First-principles data

When an O atom (bonded to 3 In and 1 Zn; 3.20 Å from the defect) at an O vacancy (charge +2; the missing O was bonded to 1 In, 1 Ga and 1 Zn; nearest metals In at 1.7 Å, Zn at 2.1 Å, Zn at 3.0 Å, Ga at 3.1 Å and Ga at 3.4 Å) in amorphous InGaZnO4 is calculated with r2SCAN (remark: such values missed their lab check; a learned potential made the glass; includes a lasting rearrangement of the glass), the quadrupole coupling C_Q of ¹⁷O is -1.97 MHz and the field-gradient asymmetry η is 0.66.